crystal	symmetry	case	measured	method	result
cubic Laves phase TiCo2	-	-	-	DFT (PBEsol)	Poisson's ratio (Hill average) 0.279; longitudinal speed of sound in a polycrystal 7.043 km/s; transverse speed of sound in a polycrystal 3.901 km/s; elastic Debye temperature 570.1 K
GeSnSeTe	P63mc	-	-	r²SCAN+rVV10	density 4.819 g/cm³; mean distance to the nearest neighbour 2.741 Å; lattice constant a 3.907 Å; lattice constant c 20.75 Å; mean distance from the Ge site to its 3 nearest neighbours 2.618 Å
1T-SnSe2	P-3m1	+1.5% biaxial strain in the (10-10) plane	unstrained SnSe2 (trigonal, P-3m1): electron mass 0.4 m_e	MS-PBEl	mean electron mass 0.41 electron masses
Rb2CaCl2I2	I4/mmm	-	-	DFT (r2SCAN)	elastic Debye temperature 160.3 K
IrGe4	P3121	uniaxially strained by +1% along [11-20]	-	DFT (PBEsol)	density of states within about 0.4 eV of the Fermi level 0.248 states/eV per atom; energy relative to the unstrained cell 0.712 meV/atom; uniaxial stress, positive in tension 1.336 GPa
RuCoAg2Al6	P3m1	-2.4% biaxial strain parallel to (10-10)	-	DFT (r2SCAN)	density of states within about 0.2 eV of the Fermi level 0.338 states/eV per atom; energy relative to the unstrained cell 14.90 meV/atom; mean in-plane stress, positive in tension -6.386 GPa
kesterite-type Cu2HgSnSe4	-	-	Cu2HgSnSe4 (stannite, I-42m): band gap 0.17 eV (300 K, direct)	DFT (PBEsol)	computed band gap 0.00 eV
TiIr2Ga	I4/mmm	uniaxial strain ∥ [001]: -3%, transverse dimensions constant	-	MS1	density of states within about 0.2 eV of the Fermi level 0.232 states/eV per atom; mean Fermi velocity 7.324 10⁵ m/s